solid Ru(C14H16) (C14H16 has SMILES CC(CCc1ccc[cH-]1)c1ccc[cH-]1), molecular crystal, space group P21/c, 4 formula units per primitive cell, hypothetical packing copied from the Fe analogue
functional: PBE0-D4//rev-vdW-DF2
remark: the same calculation in rev-vdW-DF2 missed its lab check on differences between like compounds
ΔE_sub (static, no vibrations): 93.2 kJ/mol
ΔH_sub(298 K) estimated as ΔE_static − 2RT: 88.3 kJ/mol
D4 dispersion correction to the static sublimation energy: 99.4 kJ/mol

solid Al(C2H7N)H3 (C2H7N has SMILES CNC), molecular crystal, space group P21/c, 4 formula units per primitive cell
functional: rev-vdW-DF2
remark: this method missed its lab check on differences between like compounds; this functional's sublimation energies depend on the pseudopotentials
ΔE_sub (static, no vibrations): 91.7 kJ/mol
ΔH_subl at T = 298 K: 85.7 kJ/mol
energy required to separate the crystal into isolated molecules frozen at their crystal geometry: 98.8 kJ/mol
negative of the intramolecular strain energy in the crystal: -7.2 kJ/mol

solid Co(C8H7F3NO2)2 (C8H7F3NO2 has SMILES Cc1nc(C=C([O-])C(F)(F)F)oc1C), molecular solid crystallizing in P21/c, primitive cell containing 4 formula units
functional: PBE0-D4//rev-vdW-DF2
remark: the same calculation in rev-vdW-DF2 missed its lab check on differences between like compounds
ΔE_sub (static, no vibrations): 127.3 kJ/mol
ΔH_sub(298 K) estimated as ΔE_static − 2RT: 122.4 kJ/mol
D4 dispersion correction to the static sublimation energy: 134.0 kJ/mol

solid W(C8H10NO)2O2 (C8H10NO has SMILES CC(C)([O-])c1ccccn1), molecular crystal, space group Pbca, 8 formula units per primitive cell
functional: PBE0-D4//rev-vdW-DF2
remark: the same calculation in rev-vdW-DF2 missed its lab check on differences between like compounds
ΔE_sub (static, no vibrations): 171.2 kJ/mol
ΔH_sub(298 K) estimated as ΔE_static − 2RT: 166.2 kJ/mol
D4 dispersion correction to the static sublimation energy: 125.5 kJ/mol

Rh4F20 sublimation to RhF5 vapor (per 1/4 mol of Rh4F20), molecular solid crystallizing in P21/c, primitive cell containing 2 formula units
functional: rev-vdW-DF2
remark: this method missed its lab check on differences between like compounds; a free molecule has an imaginary mode; a free molecule's electronic state is unsure; this functional's sublimation energies depend on the pseudopotentials
ΔE_sub (static, no vibrations): 151.1 kJ/mol
ΔH_subl at T = 298 K: 144.9 kJ/mol

solid Co(C15H21Si) (C15H21Si has SMILES CC1=C(C)C(C[Si](C)(C)c2ccc[cH-]2)=C1C), molecular solid crystallizing in P-1, primitive cell containing 4 formula units
functional: PBE0-D4//rev-vdW-DF2
remark: the same calculation in rev-vdW-DF2 missed its lab check on differences between like compounds
ΔE_sub (static, no vibrations): 89.2 kJ/mol
ΔH_sub(298 K) estimated as ΔE_static − 2RT: 84.3 kJ/mol
D4 dispersion correction to the static sublimation energy: 99.7 kJ/mol

solid Ba(C14H23)2(thf) (C14H23 has SMILES CC(C)c1cc(C(C)C)c(C(C)C)[cH-]1), molecular crystal, SG C2/c, 2 f.u./primitive cell, hypothetical packing modeled on the Sr analog
functional: PBE0-D4//rev-vdW-DF2
remark: the same calculation in rev-vdW-DF2 missed its lab check on differences between like compounds
ΔE_sub (static, no vibrations): 156.5 kJ/mol
ΔH_sub(298 K) estimated as ΔE_static − 2RT: 151.6 kJ/mol
D4 dispersion correction to the static sublimation energy: 167.9 kJ/mol

solid Sn(C8H21N2Si2)2 (C8H21N2Si2 has SMILES CC(=N[Si](C)(C)C)[N-][Si](C)(C)C), molecular crystal, space group Pbcn, 4 formula units per primitive cell
functional: rev-vdW-DF2
remark: this method missed its lab check on differences between like compounds; this functional's sublimation energies depend on the pseudopotentials
ΔE_sub (static, no vibrations): 142.2 kJ/mol
ΔH_sub(298 K) estimated as ΔE_static − 2RT: 137.2 kJ/mol
energy required to separate the crystal into isolated molecules frozen at their crystal geometry: 159.0 kJ/mol
negative of the intramolecular strain energy in the crystal: -16.8 kJ/mol

the sublimation WOCl4(s) → WOCl4(g), chain structure, space group I4, 1 formula unit per primitive cell
functional: r2SCAN+rVV10//rev-vdW-DF2
remark: the same calculation in rev-vdW-DF2 missed its lab check on differences between like compounds
ΔE_sub (static, no vibrations): 110.2 kJ/mol
ΔH_subl at T = 298 K: 105.5 kJ/mol

W(C5H5)(CO)3H crystal, molecular solid crystallizing in P21/c, primitive cell containing 4 formula units
functional: PBE0-D4//rev-vdW-DF2
remark: the same calculation in rev-vdW-DF2 missed its lab check on differences between like compounds
ΔE_sub (static, no vibrations): 87.4 kJ/mol
ΔH_subl at T = 298 K: 82.4 kJ/mol
D4 dispersion correction to the static sublimation energy: 81.3 kJ/mol

solid Zr(C15H28N3)(hmds)(NMe2)2 (C15H28N3 has SMILES CN(C)C(=NC1CCCCC1)[N-]C1CCCCC1), molecular solid crystallizing in P-1, primitive cell containing 2 formula units
functional: rev-vdW-DF2
remark: this method missed its lab check on differences between like compounds; this functional's sublimation energies depend on the pseudopotentials
ΔE_sub (static, no vibrations): 163.5 kJ/mol
ΔH_sub(298 K) estimated as ΔE_static − 2RT: 158.6 kJ/mol
energy required to separate the crystal into isolated molecules frozen at their crystal geometry: 169.6 kJ/mol
negative of the intramolecular strain energy in the crystal: -6.1 kJ/mol

solid Rh(C6H8)(C5H4Me) (C6H8 has SMILES C1=CCCC=C1), molecular crystal, space group P21/c, 4 formula units per primitive cell, hypothetical packing copied from the Ir analogue
functional: r2SCAN-D4//rev-vdW-DF2
remark: the same calculation in rev-vdW-DF2 missed its lab check on differences between like compounds
ΔE_sub (static, no vibrations): 94.2 kJ/mol
ΔH_sub(298 K) estimated as ΔE_static − 2RT: 89.3 kJ/mol
D4 dispersion correction to the static sublimation energy: 60.9 kJ/mol

solid Ti(C14H16Ge) (C14H16Ge has SMILES [CH3][Ge]([CH3])([C]1=CC=CC=C[CH-]1)[c-]1cccc1), molecular solid, orthorhombic Pnma, 4 formula units per unit cell
functional: r2SCAN+rVV10//rev-vdW-DF2
remark: the same calculation in rev-vdW-DF2 missed its lab check on differences between like compounds
ΔE_sub (static, no vibrations): 114.6 kJ/mol
ΔH_sub(298 K) estimated as ΔE_static − 2RT: 109.6 kJ/mol

Zr(NO3)4 crystal, molecular crystal, SG P21/c, 4 f.u./primitive cell, hypothetical packing modeled on the Ti analog
functional: rev-vdW-DF2
remark: this method missed its lab check on differences between like compounds; this functional's sublimation energies depend on the pseudopotentials
ΔE_sub (static, no vibrations): 83.4 kJ/mol
ΔH_subl at T = 298 K: 78.0 kJ/mol
energy required to separate the crystal into isolated molecules frozen at their crystal geometry: 86.6 kJ/mol
negative of the intramolecular strain energy in the crystal: -3.2 kJ/mol

solid Ir(C15H23Si2)(cod) (C15H23Si2 has SMILES C[Si](C)(C)c1cc([Si](C)(C)C)[c-]2ccccc12), molecular crystal, SG P21/c, 4 f.u./primitive cell, hypothetical packing modeled on the Co analog
functional: r2SCAN+rVV10//rev-vdW-DF2
remark: the same calculation in rev-vdW-DF2 missed its lab check on differences between like compounds
ΔE_sub (static, no vibrations): 141.7 kJ/mol
ΔH_sub(298 K) estimated as ΔE_static − 2RT: 136.8 kJ/mol

solid Ti(C4H9O)(C6H6NO)2(OiPr) (C4H9O has SMILES CC(C)C[O-], C6H6NO has SMILES [O-]Cc1ccccn1), molecular solid crystallizing in P21/c, primitive cell containing 4 formula units
functional: PBE0-D4//rev-vdW-DF2
remark: the same calculation in rev-vdW-DF2 missed its lab check on differences between like compounds
ΔE_sub (static, no vibrations): 156.7 kJ/mol
ΔH_sub(298 K) estimated as ΔE_static − 2RT: 151.7 kJ/mol
D4 dispersion correction to the static sublimation energy: 143.5 kJ/mol

sublimation 1/2 Cu2(C5H10NSe2)4(s) → CuC10H20N2Se4(g) (C5H10NSe2 has SMILES CCN(CC)C(=[Se])[Se-]), molecular solid crystallizing in P21/c, primitive cell containing 2 formula units
functional: r2SCAN+rVV10//rev-vdW-DF2
remark: the same calculation in rev-vdW-DF2 missed its lab check on differences between like compounds
ΔE_sub (static, no vibrations): 177.6 kJ/mol
ΔH_sub(298 K) estimated as ΔE_static − 2RT: 172.7 kJ/mol

solid Sn(C7H11N2)2 (C7H11N2 has SMILES CN(C)Cc1ccc[n-]1), molecular crystal, space group P21/c, 4 formula units per primitive cell
functional: r2SCAN+rVV10//rev-vdW-DF2
remark: the same calculation in rev-vdW-DF2 missed its lab check on differences between like compounds
ΔE_sub (static, no vibrations): 134.7 kJ/mol
ΔH_sub(298 K) estimated as ΔE_static − 2RT: 129.7 kJ/mol

solid Hf(C5H4Me)2Cl2, molecular solid, orthorhombic Pnma, 4 formula units per unit cell
functional: r2SCAN+rVV10//rev-vdW-DF2
remark: the same calculation in rev-vdW-DF2 missed its lab check on differences between like compounds
ΔE_sub (static, no vibrations): 126.7 kJ/mol
ΔH_subl at T = 298 K: 121.5 kJ/mol

solid Ru(C10H18N2P)2(nbd) (C10H18N2P has SMILES CC(C)(C)c1n[n-]c(C(C)(C)C)p1), ordered representation of a disordered molecular crystal, in space group P-1, primitive cell containing 2 formula units
functional: r2SCAN+rVV10//rev-vdW-DF2
remark: the same calculation in rev-vdW-DF2 missed its lab check on differences between like compounds
ΔE_sub (static, no vibrations): 158.8 kJ/mol
ΔH_sub(298 K) estimated as ΔE_static − 2RT: 153.9 kJ/mol

solid In(C7H9O2)3 (C7H9O2 has SMILES CC(=O)C1=C([O-])CCC1), molecular crystal, space group P21/c, 4 formula units per primitive cell, hypothetical packing copied from the Al analogue
functional: r2SCAN-D4//rev-vdW-DF2
remark: the same calculation in rev-vdW-DF2 missed its lab check on differences between like compounds
ΔE_sub (static, no vibrations): 173.3 kJ/mol
ΔH_sub(298 K) estimated as ΔE_static − 2RT: 168.3 kJ/mol
D4 dispersion correction to the static sublimation energy: 103.8 kJ/mol

sublimation 1/4 Zn4(OtBu)4(Et)4(s) → ZnC6H14O(g), ordered representation of a disordered molecular crystal, in space group P-1, primitive cell containing 2 formula units
functional: PBE0-D4//rev-vdW-DF2
remark: the same calculation in rev-vdW-DF2 missed its lab check on differences between like compounds
ΔE_sub (static, no vibrations): 157.8 kJ/mol
ΔH_sub(298 K) estimated as ΔE_static − 2RT: 152.8 kJ/mol

solid Ni(C7H14NS2)2 (C7H14NS2 has SMILES CCCCN(CC)C(=S)[S-]), molecular solid crystallizing in P21/c, primitive cell containing 2 formula units
functional: rev-vdW-DF2
remark: this method missed its lab check on differences between like compounds; this functional's sublimation energies depend on the pseudopotentials
ΔE_sub (static, no vibrations): 193.8 kJ/mol
ΔH_subl at T = 298 K: 190.6 kJ/mol
energy required to separate the crystal into isolated molecules frozen at their crystal geometry: 197.6 kJ/mol
negative of the intramolecular strain energy in the crystal: -3.8 kJ/mol

SiH3I crystal, molecular solid crystallizing in P21/c, primitive cell containing 4 formula units
functional: r2SCAN-D4//rev-vdW-DF2
remark: the same calculation in rev-vdW-DF2 missed its lab check on differences between like compounds
ΔE_sub (static, no vibrations): 38.7 kJ/mol
ΔH_subl at T = 298 K: 34.0 kJ/mol
D4 dispersion correction to the static sublimation energy: 19.9 kJ/mol

solid Rh(C15H23Si2)(cod) (C15H23Si2 has SMILES C[Si](C)(C)c1cc([Si](C)(C)C)[c-]2ccccc12), molecular crystal, SG P21/c, 4 f.u./primitive cell, hypothetical packing modeled on the Co analog
functional: PBE0-D4//rev-vdW-DF2
remark: the same calculation in rev-vdW-DF2 missed its lab check on differences between like compounds
ΔE_sub (static, no vibrations): 111.9 kJ/mol
ΔH_sub(298 K) estimated as ΔE_static − 2RT: 107.0 kJ/mol
D4 dispersion correction to the static sublimation energy: 152.8 kJ/mol

solid Rh(hfac)3, molecular crystal, SG P21/c, 4 f.u./primitive cell, hypothetical packing modeled on the Cr analog
functional: PBE0-D4//rev-vdW-DF2
remark: the same calculation in rev-vdW-DF2 missed its lab check on differences between like compounds
ΔE_sub (static, no vibrations): 106.3 kJ/mol
ΔH_sub(298 K) estimated as ΔE_static − 2RT: 101.4 kJ/mol
D4 dispersion correction to the static sublimation energy: 128.7 kJ/mol

solid Zr(C5H4tBu)2Cl2, molecular crystal, space group P21, 2 formula units per primitive cell, hypothetical packing copied from the Ti analogue
functional: PBE0-D4//rev-vdW-DF2
remark: the same calculation in rev-vdW-DF2 missed its lab check on differences between like compounds
ΔE_sub (static, no vibrations): 120.3 kJ/mol
ΔH_sub(298 K) estimated as ΔE_static − 2RT: 115.3 kJ/mol
D4 dispersion correction to the static sublimation energy: 118.7 kJ/mol

Ru(C5H5)2 crystal, molecular solid, orthorhombic Pnma, 4 formula units per unit cell
functional: rev-vdW-DF2
remark: this method missed its lab check on differences between like compounds; this functional's sublimation energies depend on the pseudopotentials
ΔE_sub (static, no vibrations): 89.8 kJ/mol
ΔH_subl at T = 298 K: 83.6 kJ/mol
energy required to separate the crystal into isolated molecules frozen at their crystal geometry: 90.3 kJ/mol
negative of the intramolecular strain energy in the crystal: -0.5 kJ/mol

sublimation 1/2 Al2(C2H6NO)2(Et)4(s) → AlC6H16NO(g) (C2H6NO has SMILES NCC[O-]), molecular solid crystallizing in P21/c, primitive cell containing 2 formula units
functional: r2SCAN-D4//rev-vdW-DF2
remark: the same calculation in rev-vdW-DF2 missed its lab check on differences between like compounds
ΔE_sub (static, no vibrations): 154.8 kJ/mol
ΔH_subl at T = 298 K: 149.5 kJ/mol

solid Os(C7H8)(C6H8) (C7H8 has SMILES Cc1ccccc1, C6H8 has SMILES C1=CCCC=C1), molecular crystal, SG P-1, 2 f.u./primitive cell, hypothetical packing modeled on the Ru analog
functional: PBE0-D4//rev-vdW-DF2
remark: the same calculation in rev-vdW-DF2 missed its lab check on differences between like compounds
ΔE_sub (static, no vibrations): 94.0 kJ/mol
ΔH_subl at T = 298 K: 88.4 kJ/mol
D4 dispersion correction to the static sublimation energy: 106.4 kJ/mol

solid Al(C16H27N2)(Me)2 (C16H27N2 has SMILES CC(C)(C)C[N-]c1ccccc1NCC(C)(C)C), molecular solid crystallizing in P-1, primitive cell containing 2 formula units
functional: r2SCAN-D4//rev-vdW-DF2
remark: the same calculation in rev-vdW-DF2 missed its lab check on differences between like compounds
ΔE_sub (static, no vibrations): 119.5 kJ/mol
ΔH_sub(298 K) estimated as ΔE_static − 2RT: 114.5 kJ/mol
D4 dispersion correction to the static sublimation energy: 76.2 kJ/mol

solid B3N3H6 (SMILES B1NBNBN1), crystal of discrete molecules, P43212, 4 f.u. per primitive cell
functional: rev-vdW-DF2
remark: this method missed its lab check on differences between like compounds; this functional's sublimation energies depend on the pseudopotentials
ΔE_sub (static, no vibrations): 54.3 kJ/mol
ΔH_subl at T = 298 K: 49.7 kJ/mol
energy required to separate the crystal into isolated molecules frozen at their crystal geometry: 54.7 kJ/mol
negative of the intramolecular strain energy in the crystal: -0.4 kJ/mol